When Lu substituting for Y in YPtSi (Pnma) (1 in 8) is calculated with r2SCAN+SOC (remark: doubtful: it includes the strain energy of another functional's geometry), the substitution energy is 0.07 eV.